Simulation summary

Calculations on dissolved K in ZrN [Fm-3m] (rich limits set by the pure elements or spontaneous vacancies, ignoring other compounds) with r2SCAN meta-GGA (remark: this method missed its lab check) yield an equilibrium E_a for Zr-vacancy-assisted diffusion from the ground-state site, Zr-rich of 6.32 eV and a Q (V_Zr mechanism, equilibrium, N-rich, from the most stable site) of 4.11 eV.

With RPBE on r²SCAN geometries, we obtain for dissolved Pd in ZrSi2 [Cmcm] (rich limits set by the pure elements or spontaneous vacancies, ignoring other compounds) (remark: the same calculation in r2SCAN missed its lab check) an equilibrium E_a for Zr-vacancy-assisted diffusion from the ground-state site, Zr-rich of 10.06 eV, a Q (V_Si mechanism, equilibrium, Zr-rich, from the most stable site) of 1.49 eV, a Q (V_Zr mechanism, equilibrium, Si-rich, from the most stable site) of 5.91 eV and an equilibrium E_a for Si-vacancy-assisted diffusion from the ground-state site, Si-rich of 2.31 eV.

Calculations on dissolved Pt in ZrB2 [P6/mmm] (rich limits set by the pure elements or spontaneous vacancies, ignoring other compounds) with optB86b-vdW on r²SCAN geometries (remark: the same calculation in r2SCAN missed its lab check; may not be converged with the cell's size; this route is in doubt) yield an equilibrium E_a for Zr-vacancy-assisted diffusion from the ground-state site, Zr-rich of 12.78 eV and a Q (V_Zr mechanism, equilibrium, B-rich, from the most stable site) of 6.23 eV.